1. an isolated pair of neutral Zn and Xe atoms, lowest electronic state found, the interaction energy over the bare nuclei's repulsion: scalar-relativistic r2SCAN (remark: not checked against measurements) Coulomb screening factor for atoms 0.3 Å apart 0.125, Coulomb screening factor for atoms 0.35 Å apart 0.0982, Coulomb screening factor for atoms 0.4 Å apart 0.0790, Coulomb screening factor for atoms 0.45 Å apart 0.0627, Coulomb screening factor for atoms 0.5 Å apart 0.0499, Coulomb screening factor for atoms 0.6 Å apart 0.0332
2. originally adsorbate-free diamond(100) with rows of non-buckled dimers in 2×1 order, with 15.8 H nm⁻² added by adsorption, removal of one surface atom as CH4(g), 1.01 nm² surface cell: HSE06//r2SCAN+rVV10 (remark: not checked against measurements; an upper bound; r2SCAN+rVV10's magnetism here may be an artefact) removal energy at the easiest site found, with any ligands taken from the surface 8.96 eV
3. lanthanum ruthenium boride LaRu4B4 (space group P42/n, no. 86), at the r2SCAN equilibrium geometry: r2SCAN + Boltzmann transport with a constant mean free path (remark: this method missed its lab check) apparent Hall density at T = 295 K based on the magnitude of the average RH 1.30 ×10²² cm⁻³, μH/λ at 295 K (mean free path λ in nm) 2.64 cm² V⁻¹ s⁻¹
4. Al (space group Fm-3m, no. 225), substitutional-interstitial Ru-O pair (Ru on the Al site), cell with 108 lattice sites, defect–defect distance 3.37 Å, 2 bridging host atoms, O 4-fold coordinated to Al: PBEsol on rescaled r2SCAN geometries (remark: not checked against measurements; takes r2SCAN's k-mesh correction, which is too large for this functional; may not be converged with the k-mesh) E_bind (> 0 attractive, < 0 repulsive) 0.074 eV
5. a shorted capacitor of wurtzite GaN (0001) between N-ended WN(0001) electrodes, 8 cation planes thick, NiAs-type WN strained to fit the film, abrupt single-domain model, planes counted from the interface that the polarization points away from: r2SCAN+rVV10 (remark: not checked against measurements; an electrode reconstructed) layer-resolved density of states at EF for cation layer 1 0.016 per eV per cation, layer-resolved density of states at EF for cation layer 2 0.0026 per eV per cation, layer-resolved density of states at EF for cation layer 3 0.00064 per eV per cation, layer-resolved density of states at EF for cation layer 4 0.00029 per eV per cation, layer-resolved density of states at EF for cation layer 5 0.00052 per eV per cation, layer-resolved density of states at EF for cation layer 6 0.0016 per eV per cation
6. pristine Ru(0001), (cyclopentadienyl)tris(dimethylamido)hafnium adsorbed on a full inhibitor layer of trimethylamine (bound by NMe3 → C3H8N* + ½ H2; 3.2 per nm²), 1.57 nm² supercell: transition-state theory on optB88-vdW//r2SCAN+rVV10 (remark: not checked against measurements; with estimated vibrations) molecular desorption activation energy from the local Arrhenius slope at 250 °C 0.87 eV, log10(k_des/s⁻¹) for molecular desorption at 150 °C 8.7, log10(k_des/s⁻¹) for molecular desorption at 250 °C 10.7, log10(k_des/s⁻¹) for molecular desorption at 350 °C 12.0
7. the gas-phase reaction TeBr → Te + Br: r2SCAN-D4//PBE0-D3(BJ) (remark: spin-orbit coupling is treated only roughly) bond-breaking enthalpy at 298 K 229.2 kJ mol⁻¹
8. atomically flat, clean P6322 Al5W (0001) surface with Al termination, primitive 2D unit cell of the surface: PBEsol with spin–orbit coupling + Boltzmann transport (remark: the same calculation in r2SCAN missed its lab check on pure metals) complement of the specularity parameter, 1 - p (0 for specular scattering) 0.007, thickness-normalized surface resistivity contribution, Δρ·t per surface, thick film 0.29 μΩ cm nm, 1 - p, unrelaxed (0 for a specular surface) 0.016, excess resistivity × film thickness per surface, thick-film limit, assuming completely diffuse surface scattering 40.96 μΩ cm nm
9. splitting of the germanium–hydrogen bond of Ge(SiH3)(OH)2–H (a cluster mimicking SiGe) by solvent water, associative reaction in pure water with 3 more waters included explicitly: r2SCAN-D4/SMD//B3LYP-D4 (remark: this method missed its lab check; the change with temperature is unreliable; ωB97M-V's barriers for Ge and SiGe are far above those from measured etch rates) log10 of the Eyring rate constant per bond (s⁻¹) in pure water at 80 °C -4.9, log10 of the Eyring rate constant per bond (s⁻¹) in pure water at 160 °C -3.2
10. the gas-phase dissociation SeCl(NCO)⁺ → SeCl + NCO⁺: ωB97M-V//ωB97X-D3(BJ) (remark: not checked against measurements) energy of dissociation at 0 K 5.11 eV
11. monoclinic HfO2 (space group P21/c), Sn on Hf's site next to a vacancy of O, charge 0, on the O site with 3 Hf at 2.04 to 2.14 Å, atom: Hf with 6 O at 2.02 to 2.16 Å, 2.2 Å from the defect: r2SCAN ΔSCF (remark: such values missed their lab check, which had only other elements; the frozen core may make Hf's shifts 10 to 20% too large) ΔBE(Hf 4f) vs. defect-free bulk 0.21 eV, initial-state component of the hafnium 4f XPS chemical shift, referenced to the defect-free host 0.36 eV, final-state relaxation contribution to the Hf 4f BE shift from the perfect-lattice value -0.15 eV
12. wet-etch step in which aqueous OH⁻ breaks the Si-Ge bond of the SiGe cluster model Si(GeH3)2F-GeH3, extra explicit waters: 3, etchant: 1 M, mechanism: associative: ωB97M-V/SMD//B3LYP-D4 (remark: this method missed its lab check; ωB97M-V's barriers for Ge and SiGe are far above those from measured etch rates) gas-phase electronic component of the free-energy barrier at 25 °C -96.6 kJ mol⁻¹, solvation contribution to the Gibbs free energy of activation (implicit solvent, 25 °C) 67.8 kJ mol⁻¹, ZPE contribution to ΔG‡ at 25 °C 2.9 kJ mol⁻¹, finite-temperature enthalpy correction to the Gibbs free energy barrier (without ZPVE) at 25 °C -2.7 kJ mol⁻¹, entropic contribution (−TΔS‡) to the Gibbs free energy of activation at 25 °C 61.3 kJ mol⁻¹
13. gas-phase reaction Ti(N(CH3)2)2Cl2 → Ti(CH3NCH2)Cl2 + HN(CH3)2: ωB97M(2)//PBE0-D3(BJ) (remark: not checked against measurements) ΔH_298K of reaction 219.5 kJ mol⁻¹
14. a shorted capacitor of polar (Pca21) Hf0.5Zr0.5O2 (001) between Ti-ended TiN(111) electrodes, 8 cation planes thick, ordered alloy, rock-salt TiN strained to fit the film, abrupt single-domain model, polarization counted from cubic fluorite, with 1/6 O added for each outermost cation at its top interface, polarized away from the top interface: RPBE on r2SCAN+rVV10 geometries (remark: not checked against measurements; the film became distorted at an interface) out-of-plane electric field in the film (negative when opposite to the polarization) -1.3 MV/cm
15. amorphous InGaZnO4, Ga atom (bonded to 4 O at 1.80 to 1.90 Å), defect-free, quenched sample 8: DFT-r2SCAN (remark: such values missed their lab check; a learned potential made the glass) NQCC C_Q for Ga-71 22.6 MHz, EFG asymmetry parameter η 0.52
16. amorphous In-Ga-O with In:Ga = 1:1, In atom (bonded to 6 O at 2.09 to 2.43 Å), defect-free quenched configuration #4: LAK on r2SCAN geometries (remark: such values missed their lab check, which had only other elements; a learned potential made the glass) C_Q (e²qQ/h) of ¹¹⁵In -161 MHz
17. gas-phase dissociative electron attachment e⁻ + AlHPh → AlH + Ph⁻: PBE0-D3(BJ)//ωB97X-D3(BJ) (remark: not checked against measurements) minimum energy thermochemically required for the reaction at 0 K 1.57 eV
18. slab model of the monoclinic ZrO2 (-101) surface (P21/c, free-standing, 3 cation layers), pristine surface: PBEsol on r2SCAN+rVV10 geometries (remark: not checked against measurements; the film left that phase as it relaxed, and what it became depends on the search) slab energy in excess of the bulk crystal divided by the total area of both surfaces 1.187 J/m², ΔE vs. bulk monoclinic (P21/c) 873.5 meV per cation, absolute difference in E_vac between the top and bottom surfaces 0.00 eV
19. Si in place of one Zr atom 1.1 Å below the Si-terminated ZrSi2(021) surface, axes c < a < b: BEEF-vdW on rescaled rev-vdW-DF2 geometries (remark: the same calculation in rev-vdW-DF2 missed its lab check on pure metals) formation energy of substitutional Si on the Zr site (referenced to the elemental solids) 3.37 eV
20. the gas-phase dissociative electron attachment e⁻ + Si(CH2SiMe3)Cl3 → Si(CH2SiMe3)Cl2⁻ + Cl: ωB97M-V//ωB97X-D3(BJ) (remark: not checked against measurements) minimum energy thermochemically required for the reaction at 0 K 2.54 eV
21. β-Si3N4(0001) with 6.0 Cl and 6.0 NH per nm², surface N atom (bonded to H and 2 Si; 1.9 Å below the surface's top heavy atom; one of 9 alike): r2SCAN on r2SCAN+rVV10 geometries Bader atomic charge q(N) in the electronic ground state -2.01 e, Bader charge on core-ionised N, counting the hole's positive charge -1.59 e
22. free-standing β-Ga2O3 (100) slab (C2/m phase) with 6 cation layers, Miller indices referred to a 12.2 × 3.0 × 5.8 Å cell, 2×1 surface cell, 2 NH3 adsorbed per 35 Å² cell on each surface: r2SCAN+rVV10 (remark: not checked against measurements) cation Bader charge averaged over cation layer 1 on both sides (layer 1 = outermost) 1.92 e, cation Bader charge averaged over cation layer 2 on both sides (layer 1 = outermost) 1.96 e, cation Bader charge averaged over cation layer 3 on both sides (layer 1 = outermost) 1.96 e
23. a-In–Ga–Zn–O with cation ratio In:Ga:Zn = 1:1:2, O atom (bonded to 1 In and 3 Zn; 3.02 Å from the defect) at an O vacancy holding one H (charge +1; as H on metal; the missing O was bonded to 2 In and 2 Zn; nearest metals Zn at 1.9 Å, In at 2.1 Å, In at 2.5 Å, Zn at 3.0 Å and Ga at 3.4 Å): DFT-r2SCAN (remark: not checked against measurements; a learned potential made the glass; without the cell's charged background, about 0.2 eV higher per unit of positive charge; with the core hole its sign may differ) O 1s XPS binding energy shift (initial-state approximation) referenced to the mean of all O sites in the defect-free film 0.44 eV, initial-state O 1s core-level shift (CLS) from the same atom's binding energy in the pristine structure 0.02 eV
24. Al-site B paired with Al-site Sc at the (11-20) 180° domain boundary in AlN (wurtzite), one defect pair per 107 Å² of armchair inversion boundary, overall charge 0, nonpolar parent-cell positions (0.333, 0.667, 0) and (-0.667, -0.333, 0): r2SCAN+rVV10 (remark: not checked against measurements) trapping energy of the defect at the domain wall, positive if attractive 0.250 eV, abs(E_domain 1 − E_domain 2) of the defect 0.000 eV
25. bilayer of α-In2Se3-type In2S3 (fourfold side down) in AbBcA BcCaB stacking, bottom-up stacking notation, uppercase anions: r2SCAN+rVV10 (remark: not checked against measurements; rough, as the gap is nearly or fully closed; a layer's own planes slip at some shifts, so it may keep its form only by symmetry) VB maximum at 0.25 of the Γ-to-M segment (upper vacuum level set to zero) -7.409 eV, proportion of the valence-band-edge state localised in layer 1 from the bottom 0.00 %, proportion of the valence-band-edge state localised in layer 2 from the bottom 100 %, zone-center conduction-band minimum (CBM) measured from the upper-surface vacuum level -7.301 eV, layer 1 contribution to the CBM (layers counted from the bottom) 96 %, layer 2 contribution to the CBM (layers counted from the bottom) 4 %
26. wurtzite Al0.75Sc0.25N with C and O substituting for 4.17% and 4.17% of the anions, respectively, 0 GPa, Al36Sc12C2N44O2 quasirandom supercell, single configuration: r2SCAN+rVV10 ε11^S (static, ⊥ c) 9.12, ε33^S (static) 14.07
27. amorphous In-Ga oxide (In:Ga = 3:1), H atom (of a hydroxyl; nearest O at 0.977 and 2.23 Å; its O has In at 2.20 Å (which has 6 O), In at 2.27 Å (6 O), In at 2.37 Å (5 O)) at interstitial H (charge +1; as a hydroxyl; nearest metals In at 2.5 Å, In at 2.7 Å, In at 2.7 Å, In at 2.9 Å and In at 3.2 Å): DFT-r2SCAN (remark: such values missed their lab check, which had only other elements; a learned potential made the glass) ²H NMR quadrupolar coupling parameter C_Q 0.263 MHz, EFG asymmetry parameter η 0.05
28. gas-phase reaction MoF6 + Si(CH3)(OSiH3)3 → Mo(CH3)F5 + SiF(OSiH3)3, second reactant: a molecular model of a methyl; surface modeled: a low-k organosilicate: ωB97X-D3(BJ) Mo-C bond length in the first product (bond formed by the reaction) 2.11 angstrom, MBO of the newly formed Mo–C bond in product 1 1.10, first product's Hirshfeld charge on molybdenum 1.07 e, new Si–F bond length in the second product 1.58 angstrom, Mayer bond order of the new Si-F bond in the second product 1.22, Hirshfeld charge of the reaction-site Si atom in the second product 0.63 e
29. a free-standing (101) film of 4 cation layers cut from anatase (I41/amd) TiO2, 2×1 cell, with 1 H2O taken up on each face per 39 Å² cell: PBEsol on r2SCAN+rVV10 geometries (remark: not checked against measurements; sensitive to the arrangement of H) absolute difference in E_vac between the top and bottom surfaces 0.00 eV
30. Ti(CH3)(NH3)Cl3 adsorbed on the N/Ti-terminated TiN(100) surface: rev-vdW-DF2 (remark: this method missed its lab check) formation energy w.r.t. Ti(s) + CH4(g) + HCl(g) + NH3(g) + H2(g) -7.23 eV
31. a-In–Ga–Zn–O with cation ratio In:Ga:Zn = 2:1:1, Ga atom (bonded to 4 O; 3.82 Å from the defect) at an O vacancy holding two H (charge +2; as one H on metal and a hydroxyl; the missing O was bonded to 2 In and 2 Zn; nearest metals Zn at 1.9 Å, In at 2.2 Å, In at 2.2 Å, Zn at 2.6 Å and Zn at 3.5 Å): DFT-r2SCAN (remark: not checked against measurements; a learned potential made the glass; without the cell's charged background, about 0.2 eV higher per unit of positive charge; with the core hole its sign may differ) Ga 1s XPS binding energy shift (initial-state approximation) referenced to the mean of all Ga sites in the defect-free film 0.05 eV, initial-state Ga 1s core-level shift (CLS) from the same atom's binding energy in the pristine structure 0.12 eV
32. host Si-O bond close to the interface of an amorphous SiO2 film on amorphous InGaZnO4, 0.1 Å into the amorphous InGaZnO4 from interface 2, total charge 0, reaction: Si-O + H2O → Si-OH + H-O: r2SCAN+rVV10 + transition-state theory with a kT/h prefactor (remark: one path at one site in one model; not checked against measurements) base-10 logarithm of the zero-point-corrected forward rate in s⁻¹ at 125 °C -5.9, base-10 logarithm of the zero-point-corrected forward rate in s⁻¹ at 400 °C 2.0